orthorhombic perovskite CaO₃Zr, molybdenum replacing calcium, 1 in 8 by HSE06 hybrid DFT → calculated largest energy gap near the Fermi level 2.346 eV, calculated energy separation between the highest filled and lowest empty states 2.340 eV, total magnetization of the cell 4 Bohr magnetons, maximum site-projected spin moment 2.519 Bohr magnetons
WMoGe4 (P4/mmm), (110) surface, 4.7 Å film by r2SCAN+SOC → electronic DOS in a window of about ±0.2 eV centered on the Fermi energy 0.649 states/eV per atom
NaSe₂ (I4̄2d, no. 122), strontium replacing sodium (site 1 of 2), 1 in 16 by r2SCAN+D3(BJ) → substitution energy -1.62 eV
La6As3Bi2Sb (C2/m) by SevenNet-l3i5 (machine-learned potential) → polycrystalline transverse sound velocity 1.991 km s⁻¹, Debye temperature from elastic constants 206.0 K
MgZn4S4Te (R3m), (11-20) surface, 7.9 Å film by HSE06 hybrid DFT → nearest-neighbor distance averaged over all atoms 2.331 angstrom, slab thickness d between the centres of the outermost atoms 7.181 angstrom, min. internuclear distance 2.256 angstrom
Br₅IMg₂Mn (Cm, no. 8) by r2SCAN+rVV10 → Voigt–Reuss–Hill shear modulus 11.09 GPa, polycrystalline Young's modulus (Hill) 28.02 GPa, maximum site-projected spin moment 4.594 Bohr magnetons, Mg₂MnI₆–Mg₂MnBr₆ mixing energy (P3̄1m endmembers as reference) 7.813 meV per atom, Voigt-Reuss-Hill Poisson ratio ν_VRH 0.263
NbVMo3 (Cmcm), (110) surface, 8.5 Å film by optB88-vdW → electron work function 4.09 eV
BaMnP₂Se₈(112̄0) surface (P3̄, no. 147), 9.1 Å film by WC → E_vac − E_CBM 5.14 eV